{"formula": "intermediate in the aqueous cleavage of the B-O bond of [B(OH)2F-OSiH3]⁻ (a cluster model of borosilicate glass) by water", "case": "3 further explicit waters, in pure water, dissociative path; at this point: with the bond broken and nothing in its place", "xc": "ωB97M-V/SMD//B3LYP-D4", "intrinsic atomic orbital charge on the central B [e]": 1.04, "intrinsic atomic orbital charge on the leaving O [e]": -1.02}
{"formula": "O2_i molecule in a-In-Ga-Zn-O at an In:Ga:Zn atomic ratio of 3:1:2", "case": "at a site beside a void where it rests at charge 0 as a triplet O2 molecule, with O bonded to Zn at 2.48 Å, and O bonded to In at 2.46 Å", "xc": "HISS", "remark": "a learned potential made the glass; not checked against measurements, and a related check on crystals missed; one site in one model", "effective correlation energy U [eV]": 0.34}
{"formula": "cubic boron monoarsenide", "sg": "F-43m, #216", "case": "Zr_B, charge +1, Zr relaxed off the site, no free-carrier scattering, 1e20 defects/cm³", "xc": "r²SCAN + T-matrix and Boltzmann transport", "remark": "this method missed its lab check on dopants that give free carriers", "reduction of the lattice thermal conductivity at 300 K [%]": 93, "added thermal resistivity at 300 K [m K/kW]": 9.4}
{"formula": "bare Mo(110) surface versus an amorphous Si3N4 surface with 4.3 NH2 per nm² and 4.3 NH per nm²", "case": "initial uptake of MoCl5 after the inhibitor 1,2,4-triazole (100 Pa; a layer with a one-molecule gap in each cell wherever it stays), precursor at 10 Pa", "xc": "transition-state theory on rev-vdW-DF2//r²SCAN+rVV10 (no better than guessing on published processes)", "remark": "this method missed its lab check on sticking probabilities; first steps on ideal surfaces, not a film's selectivity; one patch of a glass that a learned potential made; the slab has a lower form; this approach missed its lab check on selectivity; uptake on Mo(110) may be too high; uptake on Si3N4 may be too high", "log10 of the uptake rate on Mo(110) over that on Si3N4 (250 °C)": 0.0, "log10 of the uptake rate on Mo(110) over that on Si3N4 (400 °C)": 0.5, "log10 of the uptake rate on Mo(110) over that on Si3N4 (550 °C)": 5.5}
{"formula": "InGaZnO4 (indium gallium zinc oxide)", "sg": "P2/m, #10", "case": "Ag_Ga, Ga and Zn ordered in rows, charge +1, spin 1/2, about Cs symmetry, nucleus: Ag with 5 O at 1.97 to 2.25 Å, part of the defect, 2.25 Å from the atom with the most spin", "xc": "PBEsol on HSE06 geometries", "remark": "transition-metal guests' couplings missed their lab check; the orbital term is left out, and may be large", "axial ¹⁰⁷Ag hyperfine coupling b (A∥ = a + 2b) [MHz]": -9.36}
{"formula": "β-trisilicon tetranitride", "case": "Bi_Si, in its lowest form at each charge", "xc": "HSE06", "remark": "the supercell may bias an open shell's anisotropy; not checked against measurements", "slope of the formation energy with tensile biaxial strain in the (001) plane (charge -2, Fermi level at the valence band top) [meV/%]": -410, "slope of the formation energy with tensile strain under uniaxial stress along [100] (charge -2, Fermi level at the valence band top, minimum over orientations) [meV/%]": -269, "slope of the formation energy with tensile strain under uniaxial stress along [100] (charge -2, Fermi level at the valence band top, maximum over orientations) [meV/%]": -2}
{"formula": "amorphous In-Ga-Zn-O (In:Ga:Zn = 1:1:4)", "case": "Ga atom (bonded to 4 O; 3.60 Å from the defect) at an O vacancy holding one H (charge +1; as H on metal; the missing O was bonded to 1 In and 3 Zn; nearest metals Zn at 1.7 Å, Zn at 1.9 Å, In at 2.2 Å, Zn at 2.5 Å and Ga at 3.6 Å)", "xc": "r2SCAN", "remark": "not checked against measurements; a learned potential made the glass; without the cell's charged background, about 0.2 eV higher per unit of positive charge; with the core hole its sign may differ", "initial-state Ga 1s binding-energy shift (relative to its element's mean in the defect-free film) [eV]": -0.48, "initial-state Ga 1s binding-energy shift (relative to the same atom without the defect) [eV]": 0.08}
{"formula": "amorphous SiO2 with 4.1 OH per nm²", "case": "band of the Si-O stretch of OH bonded to Si (mixed with the motion of the slab's own bonds; one mode per cell) at the reacting site after the step O-H* + SiMe3Cl → O-SiMe2Cl* + CH4, 1.5 nm² cell", "xc": "r²SCAN+rVV10", "remark": "one small patch, and a learned potential made the glass; the product may have lower forms; less sure, as it couples to atoms that were held", "share of the named motion in the band [%]": 75}
{"formula": "Zr adatom defect in free-standing monolayer WS2 (2H phase)", "xc": "HSE06", "remark": "the same atoms are lower as another defect; such sites, shapes and spins missed their lab check", "net spin moment (charge -1) [μB]": 5, "distance from the Zr atom to its nearest neighbour, S (charge -1) [Å]": 2.44, "height of the Zr atom above the sheet's outer atomic plane (charge -1) [Å]": 1.61, "Bader charge of the Zr atom (charge -1) [e]": 1.01}
{"formula": "interstitial O at the asymmetric 64° grain boundary (8 -9 1 12)/(3 2 -5 -18) in hcp Ru", "case": "site ranked 30 of 159 from the most stable by a learned potential, 0.8 solute atoms per nm²", "xc": "r2SCAN", "remark": "not checked against measurements", "segregation energy from its most stable site in bulk Ru (negative if bound) [eV]": -1.85}
{"formula": "a single O adatom on monolayer WSe2", "xc": "rev-vdW-DF2", "remark": "the same calculation in r2SCAN+rVV10 missed its lab check on barriers; the saddle lies beneath the surface", "hopping diffusion barrier in the easiest direction [eV]": 2.169}
{"formula": "GaP (gallium monophosphide)", "sg": "F-43m, #216", "case": "cleavage along the (110) plane, cut between atomic planes 1.93 Å apart, with Ga and P outermost on both sides", "xc": "r2SCAN", "traction (at a rigid opening of 0.15 Å) [GPa]": 10.1, "traction (at a rigid opening of 0.3 Å) [GPa]": 15.8, "traction (at a rigid opening of 0.45 Å) [GPa]": 18.8, "traction (at a rigid opening of 0.6 Å) [GPa]": 19.8, "traction (at a rigid opening of 0.8 Å) [GPa]": 19.0, "traction (at a rigid opening of 1.05 Å) [GPa]": 16.2}
{"formula": "amorphous In-Ga-Zn oxide (In:Ga:Zn = 2:1:1)", "case": "In atom (neighbours O at 2.16, 2.21, 2.22, 2.24, 2.25 and 2.29 Å; nearest metal Ga at 3.13 Å; 4.91 Å from the defect) at an O vacancy (charge +1; the missing O was bonded to 1 In, 1 Ga and 1 Zn; nearest metals Zn at 1.7 Å, Ga at 2.0 Å, In at 2.2 Å, Ga at 2.8 Å and Zn at 3.5 Å)", "xc": "r2SCAN", "remark": "a learned potential made the glass; it may ionize in a larger cell; this form is never the stable one in HSE06", "net s spin on the atom (in its PAW sphere) [electrons]": 0.002, "net p spin on the atom (in its PAW sphere) [electrons]": 0.001, "net d spin on the atom (in its PAW sphere) [electrons]": 0.001}
{"formula": "dissociative electron attachment to gas-phase TaOI yielding O⁻ and TaI", "xc": "r²SCAN-D4//ωB97X-D3(BJ)", "remark": "not checked against measurements; a ground state's spin is unsure", "thermochemical threshold energy at 0 K [eV]": 6.94}
{"formula": "buckled-dimer Si0.5Ge0.5(100)p(2×2) surface without adsorbates", "case": "C atom (bonded to 2 C and O) of intact adsorbed hexafluoroacetylacetone (enol), coverage 0.82 per nm²", "xc": "HSE06 ΔSCF on r²SCAN+rVV10 geometries", "remark": "its lab check passed, but had no case like this; one random arrangement of the alloy; less sure, as electrons probably drifted into a level that the hole pulls down", "core-level C 1s binding energy (from the vacuum level of the adsorbate-free surface, calibrated to one measured line) [eV]": 291.61}
{"formula": "a 2-atom Ir cluster on bare TiC(100)", "case": "unreacted with the surface", "xc": "r²SCAN+rVV10", "remark": "this method missed its lab check", "energy of the heaped or upright form less the flat-lying form [eV]": 2.71}
{"formula": "the gas-phase dissociative ionization e⁻ + Ta(NtBu)F3 → TaF3⁺ + NtBu + 2 e⁻", "xc": "ωB97M-V//ωB97X-D3(BJ)", "remark": "not checked against measurements", "thermochemical threshold energy at 0 K [eV]": 14.00}
{"formula": "amorphous In-Ga-Zn-O (In:Ga:Zn = 1:3:2)", "case": "Ga atom (bonded to 5 O at 1.83 to 2.14 Å), defect-free, quenched sample 7", "xc": "r2SCAN", "remark": "such values missed their lab check; a learned potential made the glass", "quadrupole coupling C_Q of ⁷¹Ga [MHz]": 21.5, "field-gradient asymmetry η": 0.17}
{"formula": "bare (0001) surface of α-Al2O3", "case": "ordered monolayer of the thiol C12H23F3S (R-SH → RS* + H*, R = 12,12,12-trifluorododecyl, H* on a surface anion), 2.56 molecules per nm², 1 per cell", "xc": "rev-vdW-DF2", "remark": "this kind of calculation missed its lab check; such changes were mostly too negative", "change in work function on coating (the step in the vacuum level, with no band bending) [eV]": 1.32}
{"formula": "gas-phase reaction [Zn(NH2)2]2 → 2 Zn(NH2)2", "xc": "ωB97M(2)//PBE0-D3(BJ)", "remark": "not checked against measurements", "dissociation enthalpy at 298 K [kJ/mol]": 141.3}
{"formula": "amorphous In-Ga mixed oxide with a molar In-to-Ga ratio of 1:1", "case": "O atom (neighbours Ga at 1.89 Å (which has 4 O), In at 2.08 Å (4 O), In at 2.18 Å (5 O); 2.12 Å from the defect) at an O vacancy (charge +2; the missing O was bonded to 2 In and 1 Ga; nearest metals In at 2.2 Å, In at 2.4 Å, Ga at 2.8 Å, Ga at 3.1 Å and Ga at 3.4 Å)", "xc": "r²SCAN ΔSCF", "remark": "not checked against measurements; a learned potential made the glass; includes a lasting rearrangement of the glass; without the cell's charged background, about 0.2 eV higher per unit of positive charge", "core-level O 1s binding-energy shift (relative to its element's mean in the defect-free film) [eV]": 0.49}
{"formula": "SiGe (F-43m) with Ga replacing 3.7% of the Si atoms (8.7×10²⁰ cm⁻³)", "case": "ordered alloy, periodic array of neutral dopants, at the undoped r2SCAN lattice, no spin-orbit coupling", "xc": "HSE06 on r²SCAN geometries", "remark": "not checked against measurements", "Fermi level below the valence band edge [eV]": 0.334, "Fermi level below the conduction band edge [eV]": 1.315}
{"formula": "bare Co(0001)", "case": "surface Co atom (bonded to 9 Co, and to 2 C of the adsorbate; 0.1 Å above the adsorbate-free surface's top heavy atom; one of 2 alike) beside intact adsorbed pyrrole, coverage 1.19 per nm²", "xc": "RPBE ΔSCF on r²SCAN+rVV10 geometries", "remark": "its lab check passed, but had no case like this; about the mean of a spin-split line", "core-level Co 2p3/2 binding-energy shift (relative to the substrate's own line) [eV]": -0.05}
{"formula": "adsorbed copper cluster of 6 atoms on graphene", "case": "unreacted with the surface", "xc": "PBEsol", "remark": "the same calculation in r2SCAN+rVV10 missed its lab check; the flat form may be barely stable, or a saddle; the flat form isn't level", "energy of the heaped or upright form less the flat-lying form [eV]": -0.33}